RaRuO₃ in Pm3̄m | r²SCAN | magnetic moment per atom 0.46 Bohr magnetons per atom
Sr2ZnWO6 in P21/c | HSE06 | magnetic moment per atom 0.00 Bohr magnetons per atom
NbCuAl₂ in P4/mmm | r²SCAN | magnetic moment per atom 0.00 Bohr magnetons per atom
ScGeTe₃ in P2₁/m | r²SCAN+rVV10 | magnetic moment per atom 0.00 Bohr magnetons per atom
CdUO4 in Cmmm | r²SCAN | magnetic moment per atom 0.00 Bohr magnetons per atom
Mn4Fe3Al in R-3m | r²SCAN | magnetic moment per atom 1.59 Bohr magnetons per atom
SrMg₂Bi₂ in P3̄m1 | HSE06 | magnetic moment per atom 0.00 Bohr magnetons per atom
U₃NbC₄ in Pm3̄m | r²SCAN+rVV10 | magnetic moment per atom 0.00 Bohr magnetons per atom
La₄Se₂Br₃ in P3̄m1 | r²SCAN+rVV10 | magnetic moment per atom 0.00 Bohr magnetons per atom
Na4RuO4 in I4/m | r²SCAN (remark: the magnetic order is undecided) | magnetic moment per atom 0.00 Bohr magnetons per atom
Ca₁₆BiMo₁₅O₄₈ in P1 | r²SCAN+U | magnetic moment per atom 0.04 Bohr magnetons per atom
Cu₇InCr₈O₃₂ in P1̄ | r²SCANh | magnetic moment per atom 0.12 Bohr magnetons per atom
HgSnS₃ in P2₁/m | HSE06+D3 | magnetic moment per atom 0.00 Bohr magnetons per atom
MgW2O6 in Pmn21 | r²SCAN+U | magnetic moment per atom 0.00 Bohr magnetons per atom
dithallium chromate (Tl₂CrO₄) in Pnma | r²SCAN+rVV10 | magnetic moment per atom 0.00 Bohr magnetons per atom
lithium metavanadate (LiVO₃) in P2₁/c | r²SCAN+rVV10 | magnetic moment per atom 0.00 Bohr magnetons per atom
nisbite (nickel diantimonide) | r²SCAN | magnetic moment per atom 0.00 Bohr magnetons per atom
Sc6FeCu5 in Immm | r²SCAN | magnetic moment per atom 0.00 Bohr magnetons per atom
LiCeZnAs2 in P3m1 | r²SCAN+rVV10 (remark: the magnetic order is undecided) | magnetic moment per atom 0.00 Bohr magnetons per atom
Ba₃CuGa₂ in C2/c | r²SCAN | magnetic moment per atom 0.00 Bohr magnetons per atom
CaFe₂P₂ in I4/mmm | r²SCAN+rVV10 | magnetic moment per atom 0.00 Bohr magnetons per atom
CuHf23N12 in Pmm2 | r²SCAN | magnetic moment per atom 0.00 Bohr magnetons per atom
AlTi₂V₂N₃ in P6₃/mmc | r²SCAN | magnetic moment per atom 0.00 Bohr magnetons per atom
Bi16Ni7TiO48 in C2/m | r²SCAN+U (remark: the magnetic order is undecided) | magnetic moment per atom 0.03 Bohr magnetons per atom
NaTlTi₄(PO₄)₆ in R3̄ | HSE06 | magnetic moment per atom 0.00 Bohr magnetons per atom
pyrochlore Tl₂Mn₂O₇ | r²SCAN | magnetic moment per atom 0.55 Bohr magnetons per atom [expt.: saturation moment per atom 0.498 μB (pyrochlore)]
Y7Te2 in Pnma | r²SCAN+rVV10 (remark: the magnetic order is undecided) | magnetic moment per atom 0.07 Bohr magnetons per atom
Bi₂InTe₄ in R3̄m | LDA | magnetic moment per atom 0.00 Bohr magnetons per atom
kesterite copper zinc tin sulphide | HSE06 | magnetic moment per atom 0.00 Bohr magnetons per atom
LaBiV₂O₈ in I4̄m2 | HSE06 | magnetic moment per atom 0.00 Bohr magnetons per atom
Ni₂FeO₂(BO₃) in Pbam | r²SCAN+U | magnetic moment per atom 0.33 Bohr magnetons per atom
LiCr(CO₃)₂ in R3̄ | r²SCAN+U (remark: the magnetic order is undecided) | magnetic moment per atom 0.30 Bohr magnetons per atom